r2SCAN+rVV10 gives Ag$_{2}$CdBi intermetallic (space group Pmm2) a spin polarisation of the current, negative for the minority spin of 0.00 %, a root-mean-square Fermi velocity of 10.26 10⁵ m/s, a lowest plasma frequency of any direction of 5.52 eV, a resistivity times mean free path of 14.5 10⁻¹⁶ Ω m², a resistivity times mean free path, along the best axis of 12.7 10⁻¹⁶ Ω m² and a resistivity times mean free path, along the worst axis of 17.0 10⁻¹⁶ Ω m².
PBEsol gives lithium magnesium gallium oxide (LiMgGa$_{10}$O$_{16}$) (space group C222$_{1}$) (compare: mixture) a volume in PBEsol of 10.24 Å³ per atom and a formation energy in PBEsol of -1.989 eV per atom.
r2SCAN predicts that magnesium scandium niobium oxide (Mg$_{2}$ScNbO$_{6}$) (space group R3) (temperature: 300) has a lattice thermal conductivity along c at 300 K by the Boltzmann equation in r2SCAN of 9.03 W/(m K).
r2SCAN gives copper ruthenium oxide (Cu$_{3}$RuO$_{6}$) (space group R$\bar{3}$) a magnetic moment of 0.10 μB/atom.
r2SCAN+rVV10 gives Mg2As2Te2Se3 (space group P-3m1) a formation energy of -0.65 eV/atom.
r2SCAN+U predicts that KV3Si2O9 (space group P63/mmc) (temperature: 300) has a share of the heat-carrying phonons' scattering that is by four-phonon collisions at 300 K by the Boltzmann equation in r2SCAN+U of 3.5 % and a free path beyond which half of the heat is carried at 300 K by the Boltzmann equation in r2SCAN+U of 46.4 nm.
r2SCAN+rVV10 predicts that CuGaOS (space group P21/c) has a volume of 16.4 Å³/atom.
r2SCAN predicts that strontium tantalum oxide (SrTa$_{4}$O$_{8}$) (space group Pmm2) has a density of 9.59 g/cm³, an energy above competing phases of 22 meV/atom, a cohesive energy of 7.27 eV/atom and a states at Fermi level of 0.13 per eV per atom.
r2SCAN predicts that rosiaite-type calcium metaantimonate has an electronic permittivity by r2SCAN of 3.36.
r2SCAN gives nickel ruthenium telluride (NiRu$_{2}$Te$_{6}$) (space group P$\bar{3}$) a largest atomic moment of 0.98 μB, a magnetisation of 0.00 T and a size of the spin polarisation at Fermi level of 4 %.
r2SCAN+rVV10 gives rhodium tantalum oxide (RhTa$_{9}$O$_{24}$) (space group P1) a bulk modulus of 172 GPa.
r2SCAN predicts that CoSbSe (space group Pca2$_{1}$) has a bulk modulus of 111 GPa.
r2SCAN+rVV10 predicts that barium cadmium selenide (Ba$_{2}$CdSe$_{3}$) (space group Pnma) has a shear modulus of 22 GPa and a Young's modulus of 57 GPa.
r2SCAN+U predicts that CuMoO2 (space group R-3m) has a shear modulus of 33 GPa and a Young's modulus of 93 GPa.
r2SCAN predicts that MgPd$_{2}$Ag intermetallic (space group I4/mmm) has a magnetic moment of 0.00 μB/atom.
r2SCAN gives the (111) surface of Sc$_{2}$ReAl intermetallic (space group Fm$\bar{3}$m) a surface energy of 1.82 J/m2.
r2SCAN gives ScTi2N3 (space group C2/m) a density of 5.05 g/cm³, an energy above competing phases of 8 meV/atom, a cohesive energy of 6.64 eV/atom and a states at Fermi level of 0.36 per eV per atom.
r2SCAN+rVV10 gives ordered Cs$_{2}$Si$_{2}$Te$_{1.5}$Se$_{3.5}$ (space group Cc) a density of 4.01 g/cm³, an energy above competing phases of 2 meV/atom and a cohesive energy of 3.60 eV/atom.
r2SCAN+rVV10 predicts that potassium aluminate (KAlO$_{2}$) (space group Pna2$_{1}$) (temperature: 300) has a lattice thermal conductivity along c at 300 K by the Boltzmann equation in r2SCAN of 2.07 W/(m K).
r2SCAN's bands fitted to HSE06's (with spin-orbit coupling) gives RuAl$_{2}$ intermetallic (space group I4/mmm) a band gap of the bands used, in HSE06 with spin-orbit coupling, negative for an overlap of 0.45 eV.
an NMR calculation (GIPAW in r2SCAN-L) predicts that barium platinum fluoride (BaPtF$_{4}$) (space group I4/mcm) (element: F) has a span of ¹⁹F's shielding of 473 ppm.
HSE06 predicts that cadmium beryllium telluride (CdBe$_{3}$Te$_{4}$) (space group I$\bar{4}$2m) has a volume of 25.1 Å³/atom.
r2SCAN+rVV10 gives the (112) surface of Zn$_{3}$AsP (space group I4$_{1}$/acd) an ionization potential of 4.61 eV.
PBEsol predicts that Ta$_{2}$O$_{3}$F$_{3}$ (space group I2$_{1}$3) has a volume of 15.5 Å³/atom.